{"formula": "W adatom on WSi2(112) (C11b, Si termination)", "case": "surface reconstructed within the as-cleaved cell, lowest-energy structure found", "xc": "DFT-PBEsol", "remark": "not checked against measurements; its lowest form is W on Si's site plus Si adatom; may depend on the cell's size; this form of the face wouldn't be stable in equilibrium; may not be converged with the cell's size", "effective formation energy for the stoichiometric composition of the bulk at 300 °C, relative to that bulk [eV]": 2.45}
{"formula": "F on N's site with added H near the interface of SiO2 on the polar faces of GaN", "case": "3.2 Å into the GaN from interface 1, the Ga face, (0001), of GaN against SiO2", "xc": "TASK", "remark": "one site in one model; shallow levels aren't counted; its depth differs with its charge", "stable charge state q at EF = EV (GaN) [e]": 3, "lowest-energy charge state with the Fermi level at the GaN CBM [e]": 1}
{"formula": "monoclinic hafnium oxide", "sg": "P2_1/c", "case": "N-for-O substitution paired with a Ta-for-Hf substitution, O site type: 4 × Hf at mean 2.20 Å, spin polarization 0 μB at q = 0 and 1 μB at q = -1", "xc": "DFT-HSE06", "remark": "the host also self-traps holes; such energies were too low in their lab check", "Eem for hole capture at q = -1 (vertical, if radiative) [eV]": 4.20}
{"formula": "H-terminated Ge(111) (one H per surface Ge atom)", "case": "etch step (*Ge)GeF3 + HF(g) → *GeH + GeF4(g) (HF breaking the last Ge-Ge back bond), supercell cross-section 1.25 nm²", "xc": "RPBE//r²SCAN+rVV10", "remark": "r2SCAN+rVV10 missed its lab check on barriers", "E_act (adsorbed reactants → TS) [eV]": 2.12, "relative TS energy (separated reactants = 0) [eV]": 2.04, "activation energy of the reverse reaction starting from the adsorbed products [eV]": 1.45}
{"formula": "IGZO (InGaZnO4)", "sg": "P2/m", "case": "Ir-for-Ga substitution, Ga and Zn ordered in rows, charge 0, spin 1, about Cs symmetry, nucleus: O with 1 Ga at 1.86 Å, 1 Zn at 1.99 Å and 1 Ir at 2.02 Å, 2.02 Å from the atom with the most spin, mean of 2 alike", "xc": "DD-PBE0 on HSE06 geometries", "isotropic part of the ¹⁷O hyperfine tensor [MHz]": -22.5, "axial component of the ¹⁷O hyperfine tensor, (A∥ − A_iso)/2 [MHz]": 4.76, "¹⁷O quadrupolar coupling constant CQ [MHz]": 6.01, "N↑ − N↓ in the atom's Voronoi cell [electrons]": 0.125}
{"formula": "(0001) face of wurtzite-structure ZnO after hydroxylation, carrying 5.6 OH bridges per nm²", "case": "surface Zn atom (bonded to 4 O; 1.3 Å below the adsorbate-free surface's top heavy atom; one of 2 alike) beside intact adsorbed H2O2, coverage 0.92 × 10¹⁴ cm⁻²", "xc": "r²SCAN+rVV10", "remark": "the slab has an unscreened polarization field; at best metastable, as a reacted form is lower; a bond of the surface opens", "length of the shortest zinc–oxygen bond [angstrom]": 1.95, "largest bonded Zn–O distance [angstrom]": 2.08}
{"formula": "diamond cubic silicon", "case": "substitutional Au atom paired with Cr in an interstitial position, lowest-energy configuration for each charge state", "xc": "DFT-HSE06", "remark": "the spin is unsure", "V_rel (q = +1, EF = VBM) [Å³]": 11.0, "trace of the relaxation volume tensor for q = +1, EF at the CBM [Å³]": 8.2, "sensitivity of the defect formation energy to biaxial tensile strain in the (001) plane, charge state +1, electron chemical potential at the VBM [meV/%]": -85, "strain sensitivity of the defect formation energy under [110] uniaxial tensile stress, signed minimum over orientations (q = +1, Fermi level at VBM) [meV/%]": -53, "max. dE_f/dε over orientations (uniaxial stress ∥ [110], tensile ε > 0, q = +1, EF = E_VBM) [meV/%]": -27}
{"formula": "antipolar o-Hf0.5Zr0.5O2 (Pbca) with 12.5% Gd cation substitution compensated by 3.12% vacancies on the O sublattice", "case": "in-plane lattice fixed to the polar phase's (001) plane at 0% biaxial strain, most stable orientation of this phase, one Hf14Zr14Gd4O62 special quasirandom structure", "xc": "DFT-PBEsol", "remark": "not checked against measurements", "minimum pseudocubic lattice parameter [angstrom]": 5.080, "intermediate-length cell edge in the pseudocubic setting [angstrom]": 5.122, "longest cell edge in the pseudocubic setting [angstrom]": 5.257}
{"formula": "amorphous InGaZnO_x (In/Ga/Zn molar ratio 3/2/1)", "case": "Ga atom (bonded to 5 O; 3.29 Å from the defect) at an O vacancy holding two H (charge 0; as two H on metals; the missing O was bonded to 3 In and 1 Ga; nearest metals In at 2.1 Å, Ga at 2.2 Å, In at 2.4 Å, In at 2.4 Å and Ga at 3.7 Å)", "xc": "DFT-r2SCAN", "remark": "not checked against measurements; a learned potential made the glass; with the core hole its sign may differ", "initial-state gallium 1s core-electron binding energy minus its mean value in the film without defects [eV]": -0.16, "change in the atom's initial-state Ga 1s binding energy on introducing the defect [eV]": -0.21}
{"formula": "Ge monovacancy near the interface between SiO2 and Ge(001)", "case": "site with 4 bonded Ge neighbours, 3.4 Å into Ge from interface 1", "xc": "DFT-HSE06", "remark": "one site in one model", "total spin magnetisation in charge state -1 [μ_B]": 1, "shortest Ge-Ge distance across the vacancy in charge state -1 [angstrom]": 3.12, "largest Hirshfeld-projected spin on any one atom, an Ge atom, charge state -1 [μ_B]": 0.18}
{"formula": "amorphous In-Ga mixed oxide with a molar In-to-Ga ratio of 2:1", "case": "O atom (bonded to 3 In and 1 Ga at 1.91 to 2.63 Å), undefected host, quenched structure no. 8", "xc": "r²SCAN with semicore states", "remark": "such values missed their lab check; a learned potential made the glass", "¹⁷O QCC (C_Q) [MHz]": 3.58}
{"formula": "SiCl3I adsorbed on Ni/Si-terminated NiSi(010) (axes b < a < c)", "xc": "rev-vdW-DF2", "adsorption-induced change in zero-point energy [eV]": 0.01, "sum of net atomic Bader charges over the adsorbate [e]": 0.00, "change in work function due to adsorption of one adsorbate per 1.16 nm² [eV]": -0.37, "maximum harmonic vibrational wavenumber of the adsorbate [cm-1]": 578}
{"formula": "ZnSe (F-43m) with Sb on 3.12% of the Se sites (6.9×10²⁰ cm⁻³)", "case": "periodic array of neutral dopants, at the undoped r2SCAN lattice, site symmetry -43m, no spin-orbit coupling", "xc": "LAK on r²SCAN geometries", "remark": "not checked against measurements; another form is close in energy, and other methods may prefer it; its carriers are neither clearly free nor bound; the valence band edge is ill-defined", "calculated mean energy of the majority-spin in-gap impurity band above the valence band maximum [eV]": 0.22, "calculated lower edge of the majority-spin in-gap impurity band relative to the VBM [eV]": 0.11, "calculated highest energy of the dopant-induced gap band in the majority spin channel with respect to the VBM [eV]": 0.33, "fractional occupation of the majority-spin impurity band in the band gap [%]": 100, "in-gap IB weight on Sb (majority spin, ↑) [%]": 33, "total projected weight on Sb's neighbors of the in-gap impurity states in the majority spin channel [%]": 15}
{"formula": "ordered Hf0.5Zr0.5O2", "sg": "Pc", "case": "W-for-Hf substitution paired with an Y-for-Zr substitution, +1 charge state, polar o-phase, Hf and Zr ordered on alternate (001) planes", "xc": "DFT-r2SCAN", "average Bader charge of 2 O atoms 3.1 Å from the defect center [e]": -1.33, "net Bader charge of one oxygen atom located 3.3 Å from the centre of the defect [e]": -1.32, "net Bader charge of one oxygen atom located 3.5 Å from the centre of the defect [e]": -1.34, "net Bader charge of one oxygen atom located 3.6 Å from the centre of the defect [e]": -1.34, "net Bader charge of one oxygen atom located 3.7 Å from the centre of the defect [e]": -1.29, "partial charge q from Bader analysis of one O atom 3.8 Å away from the defect center, the lower in signed value of 2 types there [e]": -1.35}
{"formula": "amorphous In-Zn mixed oxide with a molar In-to-Zn ratio of 1:5", "case": "Zn atom (with a share of the trapped electrons; neighbours O at 1.97, 1.98 and 2.09 Å; nearest metal Zn at 2.59 Å; 1.48 Å from the defect) at an O vacancy with one H 2.3 Å away (charge -1; as H on metal; the missing O was bonded to 1 In and 4 Zn; the metals nearest to the vacant site are Zn at 1.5 Å, Zn at 1.7 Å, Zn at 2.0 Å, Zn at 2.4 Å and In at 2.4 Å)", "xc": "r²SCAN ΔSCF", "remark": "not checked against measurements; a learned potential made the glass; it may ionize in a larger cell; metals trap two of the electrons, and in HSE06 such forms are almost never as stable as charge +1; without the cell's charged background, about 0.2 eV higher per unit of positive charge", "EB(Zn 2p) − ⟨EB(Zn 2p, defect-free film)⟩ [eV]": 0.23}
{"formula": "surface-hydroxylated α-Al2O3(0001) with bridge-bonded OH at an areal density of 15.3 nm⁻²", "case": "band of the antisymmetric Al-O stretch of OH bonded to two Al (one mode per cell) at the reacting site after the step O-H* + O-HfCl3* → (O)2HfCl2* + HCl (earlier: HfCl4 binds at O-H and loses Cl as HCl), supercell cross-section 1.4 nm²", "xc": "rev-vdW-DF2", "remark": "not checked against measurements; the product may have lower forms; less sure, as it couples to atoms that were held", "per-cell infrared absorption intensity for light polarized normal to the surface [km/mol]": 0.0}
{"formula": "tetragonal rutile tin dioxide", "case": "Ca-for-Sn substitution, charge -1, spin 1/2, about Cs symmetry, nucleus: Sn with 6 O at 2.06 to 2.08 Å, 3.58 Å from the atom with the most spin", "xc": "r²SCAN on HSE06 geometries", "N↑ − N↓ in the atom's Voronoi cell [electrons]": -0.001}
{"formula": "polar orthorhombic (Pca21) HfO2 with Si on 6.25% of the cation sites and Sn on 6.25% of the cation sites", "case": "stress-free, one quasi-random Hf28Si2Sn2O64 cell, single domain, axis 1 the long one and 3 along the polarization as counted from fluorite", "xc": "DFT-PBEsol", "remark": "not checked against measurements; the polar phase is strongly distorted", "effective piezoelectric coefficient d33,f of a clamped film along c [pm/V]": -8.55}
{"formula": "a bilayer of GaSe-type GaInS2 (S-In-Ga-S from the bottom) on PtSe2 in AbC AccA stacking", "case": "sites lettered from the bottom, anions in capitals, strained to a common lattice", "xc": "rev-vdW-DF2", "remark": "not checked against measurements", "potential step ΔV (upper minus lower vacuum) [mV]": 409.3, "interlayer shear mode frequency in the rigid-layer approximation [cm-1]": 16.1, "LB mode frequency (rigid-layer approximation) [cm-1]": 26.1}
{"formula": "amorphous In-Ga-Zn oxide (In:Ga:Zn = 5:1:6)", "case": "O atom (bonded to 1 In and 3 Zn at 1.89 to 2.12 Å), defect-free, quenched sample 7", "xc": "LAK on r²SCAN geometries", "remark": "such values missed their lab check; a learned potential made the glass", "¹⁷O QCC (C_Q) [MHz]": 3.00}
{"formula": "(101) surface of α-cristobalite SiO2 with 4.9 Q³ silanols/nm²", "case": "band of the Si-O stretch of OH bonded to Si (the lower in wavenumber of 2 such; one mode per cell) at the reacting site after the step Zn-O-H* + Hf(NMe2)4 → Zn-O-Hf(NMe2)3* + HNMe2 (earlier: ZnMe2 binds at O-H and loses Me as CH4, then H2O replaces the grafted group's Me with OH, releasing CH4), supercell cross-section 1.6 nm²", "xc": "r²SCAN+rVV10", "remark": "the product may have lower forms", "mean internuclear distance r of the bonds taking part in the stretch [angstrom]": 1.630, "Cartesian IFC between the bonded atoms in the bond direction [eV/Å²]": 26.2}
{"formula": "interstitially incorporated Be in amorphous W39Si23N38", "case": "inserted into the largest voids, then relaxed, average over sites", "xc": "PBEsol on r²SCAN geometries", "remark": "the same calculation in r2SCAN missed its lab check; a learned potential made the glass; the glass settled further at some sites; single hops understate the barrier to diffusion", "lowest barrier for a single hop [eV]": 1.07, "solution energy at the transition state of the lowest-barrier hop (bulk Be reference) [eV]": 0.17}
{"formula": "4H-silicon carbide", "case": "Si on the C site paired with a vanadium-for-Si substitution, 4H polytype, charge -1, spin 1, on the quasi-cubic site of C and the quasi-cubic site of Si, about C3v symmetry, nucleus: C with 3 Si at 1.83 to 1.84 Å and 1 V at 2.00 Å, 2.0 Å from the atom with the most spin, mean of 3 alike", "xc": "r²SCAN on HSE06 geometries", "remark": "in a test radical the isotropic part was over 25% off the all-electron value", "¹³C Fermi contact term a [MHz]": -7.84, "dipolar part of the ¹³C hyperfine interaction, (A∥ − A_iso)/2 [MHz]": 1.65}
{"formula": "hydroxylated bixbyite Y2O3(111) slab carrying 3.1 bridge-bonded OH per nm²", "case": "band of the bend of OH bonded to three Y (the lower in wavenumber of 2 such; 2 modes per cell) at the reacting site before the step O-H* + MoO2Cl2 → O-MoO2Cl* + HCl, supercell cross-section 1.9 nm²", "xc": "r²SCAN+rVV10", "remark": "such values missed their lab check in r2SCAN+rVV10", "ν̃_harm of the band's lowest-wavenumber component [cm-1]": 494, "ω_harm (highest mode of the band) [cm-1]": 518}
{"formula": "amorphous SiO2 containing one OH for every six silicon atoms (simulated as Si36O75H6)", "case": "reaction Si-OH + HBr → Si-Br + H2O of one molecule with one Si-OH bond, at one 1.61 Å bond picked as typical, with the attacked Si bonded to 4 O, and the leaving O to 1 H and 1 Si at an angle of 125° to the bond, in the product", "xc": "r²SCAN+rVV10", "remark": "the glass is a bond-switching model", "attacked-Si Bader charge [e]": 3.15, "Bader charge of the bromine from the molecule [e]": -0.70}
{"formula": "gaseous Co(NH2)(iPr-amd)", "case": "name: amido(N,N'-diisopropylacetamidinato)cobalt", "xc": "ωB97M-V//ωB97X-D3(BJ)", "remark": "a ground state's spin is unsure; not a one-electron transition, so may not be a spectrum's first strong band", "ΔE for cation relaxation from the neutral equilibrium structure [eV]": -0.16}
{"formula": "TiCl4·py(g) → TiCl3·py(g) + Cl(g)", "case": "py: pyridine", "xc": "ωB97M-V//ωB97X-D3(BJ)", "remark": "not checked against measurements", "bond dissociation energy D_0 [eV]": 2.80}
{"formula": "AlN, layered hexagonal, buckling suppressed by constraint, cation-site dopants B (4.17%) and Y (4.17%)", "case": "no applied stress, one SQS realization with cell contents Al44B2Y2N48", "xc": "r²SCAN+rVV10", "remark": "the same calculation in HSE06 missed its lab check", "calculated bandgap (counting any defect levels) [eV]": 3.33}
{"formula": "β-gallium oxide", "case": "Fe-for-Ga substitution paired with a Mg-for-Ga substitution, charge 0, spin 2, on the Ga site with 6 O at a mean 2.00 Å and the Ga site with 6 O at a mean 2.00 Å, about C1 symmetry, nucleus: Mg with 6 O at 1.99 to 2.16 Å, part of the defect, 3.05 Å from the atom with the most spin", "xc": "DFT-HSE06", "remark": "the isotropic part lacks core polarization", "²⁵Mg A-tensor eigenvalue closest to zero [MHz]": -0.38, "principal value of A(²⁵Mg) with the second-largest magnitude [MHz]": -0.39, "²⁵Mg HFC principal component Aii (largest in magnitude) [MHz]": -0.98}
{"formula": "perovskite-type SrTiO3 in which lead replaces 4 of the strontium atoms in 8 formula units", "case": "one quasi-random structure, cell and atomic positions fully optimized", "xc": "HSE06 on r²SCAN+rVV10 geometries", "remark": "not checked against measurements", "total energy relative to the perovskite end members (0.5 SrTiO3 + 0.5 PbTiO3) [meV per formula unit]": 33.9}
{"formula": "beta-silicon nitride", "case": "O-for-N substitution paired with a N vacancy, on N bonded to 3 Si at 1.73 Å on average and N bonded to 3 Si at 1.74 Å on average, magnetization 0 μB per cell at charge 0 and 1 μB per cell at charge -1, not the lowest-energy form at charge -1", "xc": "DD-r²SCAN", "remark": "such barriers missed their lab check, and real ones can be far lower", "Eb (Marcus), electron capture, q = 0 [eV]": 0.18}
{"formula": "GaAs(100)-(2×2), ending in As dimers with one H each", "case": "etch step *Ga + *AsH + HCl(g) + H2O(g) → *Ga-Cl + *AsH-H + H2O(g) (HCl splitting its H-Cl bond over Ga and AsH, with H2O as the proton's relay), 1.28 nm² cell", "xc": "ωB97M-V//r²SCAN+rVV10", "remark": "not checked against measurements", "E(TS) − E(adsorbed state) [eV]": 1.01, "transition-state energy vs. reactants at infinite separation [eV]": 0.32, "activation energy of the reverse reaction, measured from the adsorbed products [eV]": 1.41}